DFT results

## niobium digermanide (NbGe2) (Fddd)
PET-OMAD-S (machine-learned potential) results
volume per atom: 15.9 Å3/atom